Calculated properties

Compound & Space group & Theory & Remark & Energy of mixing from BeCu2SiSe4 and BeAu2SiSe4 in the I-42m structure [meV/atom] \\
\hline
BeCuAuSiSe₄ & I-4 & HSE06 & doubtful: the cell and its end members may not have kept one structure & 4.445 \\